r²SCAN predicts that HfTa₂C₃ [P3̄m1] (biaxial ε_∥ = -2.4%, (0001) plane) has a mean density of states in a window of roughly ±0.2 eV centred on E_F of 0.266 states/eV per atom.

r²SCAN predicts that HfZr3C3N [R3m] (+1.6% biaxial strain in the (0001) plane) has a mean density of states in a window of roughly ±0.2 eV centred on E_F of 0.148 states/eV per atom, a strain energy E_s of 10.51 meV/atom and an average in-plane stress (σ_xx + σ_yy)/2 (tensile > 0) of 8.292 GPa.

GGA-PBEsol gives Nb2AlC MAX phase [P63/mmc] a mean density of states in a window of roughly ±0.2 eV centred on E_F of 0.404 states/eV per atom.

LDA predicts that a two-dimensional (2D) nanosheet of MoReS₄ has a mean density of states in a window of roughly ±0.2 eV centred on E_F of 0.470 states/eV per atom.

GGA-PBE predicts that beta-NiAl has a mean density of states in a window of roughly ±0.2 eV centred on E_F of 0.420 states/eV per atom and a mean magnitude of the group velocity on the Fermi surface of 6.998 10⁵ m/s.

GGA-PBEsol gives NbMoO5 [Amm2] (-0.5% uniaxial strain along [001]) a mean density of states in a window of roughly ±0.2 eV centred on E_F of 0.291 states/eV per atom, a DOS spin polarization near E_F of 20.59 %, a maximum local spin moment of 0.461 Bohr magnetons, a strain energy E_s of 0.304 meV/atom and an applied uniaxial stress (σ > 0 for tension) of -0.845 GPa.

rev-vdW-DF2 gives a two-dimensional (2D) nanosheet of WTaS₃Se a mean density of states in a window of roughly ±0.2 eV centred on E_F of 0.489 states/eV per atom.

LDA predicts that 1T-NbSe₂ has a mean density of states in a window of roughly ±0.2 eV centred on E_F of 0.554 states/eV per atom and a mean magnitude of the group velocity on the Fermi surface of 5.091 10⁵ m/s.

GGA-PBEsol predicts that ordered PtGe₀.₅Si₀.₅ [Pmc2₁] (+2% equibiaxial strain in (001), other strain components zero) has a mean density of states in a window of roughly ±0.2 eV centred on E_F of 0.251 states/eV per atom, a strain energy E_s of 13.97 meV/atom and an average in-plane stress (σ_xx + σ_yy)/2 (tensile > 0) of 6.987 GPa.

r2SCAN+rVV10 predicts that ZrTe₂ [P3̄m1] has a mean density of states in a window of roughly ±0.2 eV centred on E_F of 0.284 states/eV per atom and a mean magnitude of the group velocity on the Fermi surface of 5.278 10⁵ m/s.

PW91 predicts that In₃AsSb₂ [P3m1] (remark: doubtful) has a mean density of states in a window of roughly ±0.2 eV centred on E_F of 0.037 states/eV per atom.

GGA-PBEsol gives PbSiGe2 [R3m] (on the lattice of SnSiGe2) a mean density of states in a window of roughly ±0.2 eV centred on E_F of 0.143 states/eV per atom.

GGA-PBEsol predicts that C2GeSi [C2/m] has a mean density of states in a window of roughly ±0.2 eV centred on E_F of 0.159 states/eV per atom.

GGA-PBE predicts that Bi₂FeAlO₆ [P4/mmm] has a mean density of states in a window of roughly ±0.2 eV centred on E_F of 0.323 states/eV per atom, a DOS spin polarization near E_F of -58.11 % and a maximum local spin moment of 2.150 Bohr magnetons.

RPBE gives Cd7Al [P4/mmm] a mean density of states in a window of roughly ±0.2 eV centred on E_F of 0.347 states/eV per atom.

GGA-PBEsol gives WC-type MoN [P-6m2] a mean density of states in a window of roughly ±0.2 eV centred on E_F of 0.527 states/eV per atom and a mean magnitude of the group velocity on the Fermi surface of 6.448 10⁵ m/s.

LDA (VWN) gives Ni₂CuSn [R3m] (biaxial ε_∥ = +2%, (0001) plane) a mean density of states in a window of roughly ±0.2 eV centred on E_F of 0.521 states/eV per atom.

TPSS gives Ti₂HfCN₂ [P3m1] (biaxial ε_∥ = +1%, (0001) plane) a mean density of states in a window of roughly ±0.2 eV centred on E_F of 0.367 states/eV per atom.

PW91 predicts that PtNiAgCu5 [Pmm2] (+1.5% uniaxial strain along [001]) has a mean density of states in a window of roughly ±0.2 eV centred on E_F of 0.454 states/eV per atom.

GGA-PBE predicts that YNi₅ [P6/mmm] has a mean density of states in a window of roughly ±0.2 eV centred on E_F of 0.980 states/eV per atom, a DOS spin polarization near E_F of -24.49 % and a maximum local spin moment of 0.371 Bohr magnetons.

vdW-DF-cx gives hcp Cd [P63/mmc] a mean density of states in a window of roughly ±0.2 eV centred on E_F of 0.249 states/eV per atom and a mean magnitude of the group velocity on the Fermi surface of 13.04 10⁵ m/s.

r²SCAN predicts that LaRhAs [I4₁md] (-1.5% uniaxial strain parallel to [110]) has a mean density of states in a window of roughly ±0.2 eV centred on E_F of 0.495 states/eV per atom, a strain energy E_s of 1.443 meV/atom and an applied uniaxial stress (σ > 0 for tension) of -1.373 GPa.

TPSS gives NbZrV2Si4 [Pmm2] a mean density of states in a window of roughly ±0.2 eV centred on E_F of 0.675 states/eV per atom.

r²SCAN gives HfWC [P3m1] a mean density of states in a window of roughly ±0.2 eV centred on E_F of 0.245 states/eV per atom and a mean magnitude of the group velocity on the Fermi surface of 2.345 10⁵ m/s.

GGA-PBE predicts that TaNb₂N₃ [P6̄m2] (remark: doubtful) has a mean density of states in a window of roughly ±0.2 eV centred on E_F of 0.085 states/eV per atom.

rSCAN gives PbSiC₂ [Pmm2] a mean density of states in a window of roughly ±0.2 eV centred on E_F of 0.318 states/eV per atom and a mean magnitude of the group velocity on the Fermi surface of 7.480 10⁵ m/s.

GGA-PBE predicts that Hf₂Si [R3̄m] (in the unit cell of Ti₂Si) has a mean density of states in a window of roughly ±0.2 eV centred on E_F of 0.304 states/eV per atom, a single-crystal elastic constant C11 of 200.1 GPa, a single-crystal elastic constant C12 of 199.7 GPa, a single-crystal elastic constant C13 of 195.6 GPa, a single-crystal elastic constant C33 of 233.7 GPa and a single-crystal elastic constant C44 of 135.2 GPa.

GGA-PBE gives ZnGeSi2N4 [I-4] (at 3 GPa) a mean density of states in a window of roughly ±0.2 eV centred on E_F of 0.083 states/eV per atom.

PBE+D3(BJ) predicts that InGaAsSb [P3m1] (+1.6% biaxial strain in the (10-10) plane, other dimensions held) has a mean density of states in a window of roughly ±0.2 eV centred on E_F of 0.097 states/eV per atom.

rev-vdW-DF2 gives Mn₂CoNiGe₂ [P6̄m2] (biaxial ε_∥ = -1%, (0001) plane) a mean density of states in a window of roughly ±0.2 eV centred on E_F of 0.781 states/eV per atom, a DOS spin polarization near E_F of -20.39 %, a maximum local spin moment of 2.557 Bohr magnetons, a strain energy E_s of 3.308 meV/atom and an average in-plane stress (σ_xx + σ_yy)/2 (tensile > 0) of -4.072 GPa.

GGA-PBEsol predicts that Hf₂Ti₂VN₅ [I4/mmm] (under 4 GPa) has a mean density of states in a window of roughly ±0.2 eV centred on E_F of 0.472 states/eV per atom.

GGA-PBE predicts that V₂AlC MAX phase has a mean density of states in a window of roughly ±0.2 eV centred on E_F of 0.557 states/eV per atom.